Within rev-vdW-DF2, the reaction HfCpCl* → Hf(Cp)* + Cl* on Si-terminated HfSi(210) (axes b < c < a) (remark: this method missed its lab check) is found to have a transition-state energy relative to the adsorbed reactant of 1.25 eV.